Computed values

Task: estimate the r2SCAN result for Ca2NiAl4Ge2 (I4/mmm).
Answer: net spin moment 0.00 μB per atom

Task: estimate the r2SCAN result for tetragonal Be2PbSiP4 (I-4).
Answer: net spin moment 0.00 μB per atom

Q: What does r2SCAN give for orthorhombic InAlO3 (Pnma)?
A: The net spin moment is 0.00 μB per atom.

Q: What does r²SCAN+rVV10 give for monoclinic Ti3NbO8 (P2/m) (remark: the magnetic order is undecided)?
A: The net spin moment is 0.04 μB per atom.

Task: estimate the HSE06 result for Zn2InGaO5 (P63/mmc).
Answer: net spin moment 0.00 μB per atom

Task: estimate the r2SCAN result for monoclinic KNaTiO3 (C2/c).
Answer: net spin moment 0.00 μB per atom

Q: What does r2SCAN give for orthorhombic FeNi5 (Cmmm)?
A: The net spin moment is 1.11 μB per atom.

Task: estimate the r2SCAN result for trigonal TiRuSbO6 (P312).
Answer: net spin moment 0.00 μB per atom

Task: estimate the r2SCAN result for tetragonal La2Hg3 (I4/mmm) (remark: the magnetic order is undecided).
Answer: net spin moment 0.06 μB per atom

Task: estimate the r2SCAN result for tetragonal CaPd4Te2 (P42/mnm).
Answer: net spin moment 0.00 μB per atom

Task: estimate the r²SCAN+rVV10 result for monoclinic Sc2(SeO3)2(SeO4) (P21/c).
Answer: net spin moment 0.00 μB per atom

Task: estimate the r2SCAN result for tetragonal ZrCuGe2 (P4/nmm).
Answer: net spin moment 0.00 μB per atom

Task: estimate the r2SCAN result for orthorhombic Hf2CuSi4 (Cmcm).
Answer: net spin moment 0.00 μB per atom

Q: What does PBEsol give for orthorhombic Y2AlGe3 (Pnma)?
A: The net spin moment is 0.00 μB per atom.

Task: estimate the r2SCAN result for monoclinic K2CdSnO4 (C2).
Answer: net spin moment 0.00 μB per atom

Q: What does HSE06 give for orthorhombic KGe2N3 (Cmc21)?
A: The net spin moment is 0.00 μB per atom.

Task: estimate the r²SCAN+U result for monoclinic LiNi3O4 (C2/m).
Answer: net spin moment 0.12 μB per atom

Task: estimate the r2SCAN result for hexagonal CaYTl (P63/mmc).
Answer: net spin moment 0.00 μB per atom

Q: What does r2SCAN give for orthorhombic Sr3PuN4 (Fmm2)?
A: The net spin moment is 0.25 μB per atom.

Task: estimate the r2SCAN result for cubic Rb2HgAsBr6 (Fm-3m).
Answer: net spin moment 0.00 μB per atom

Task: estimate the r2SCAN result for CaFe2O4-type strontium scandate.
Answer: net spin moment 0.00 μB per atom

Task: estimate the r2SCAN result for orthorhombic ScInS3 (Cmc21).
Answer: net spin moment 0.00 μB per atom

Task: estimate the HSE06 result for rhombohedral Ho2SiI2 (R-3m) (remark: 4f moments left out).
Answer: net spin moment 0.00 μB per atom

Task: estimate the r2SCAN result for antiperovskite Ti3TlN.
Answer: net spin moment 0.00 μB per atom

Q: What does HSE06 give for Al2S3 (R-3c)?
A: The net spin moment is 0.00 μB per atom.

Task: estimate the optB86b-vdW result for monoclinic rhodium diantimonide (RhSb2) (P21/c).
Answer: net spin moment 0.00 μB per atom

Task: estimate the r²SCAN+U result for monoclinic BaMnV2O8 (C2/m) (remark: the magnetic order is undecided).
Answer: net spin moment 0.25 μB per atom

Task: estimate the r²SCAN+rVV10 result for rhombohedral Ti3PtN (R-3c).
Answer: net spin moment 0.00 μB per atom

Q: What does r²SCAN+U give for AlCrW2O8 (Cm)?
A: The net spin moment is 0.00 μB per atom.

Q: What does r²SCAN+rVV10 give for cubic RuPtBe2 (Fm-3m)?
A: The net spin moment is 0.00 μB per atom.

Q: What does r2SCAN give for rhombohedral LaGaSe2 (R-3m)?
A: The net spin moment is 0.00 μB per atom.

Task: estimate the r²SCAN+rVV10 result for orthorhombic Na2Si2S5 (Cmcm).
Answer: net spin moment 0.00 μB per atom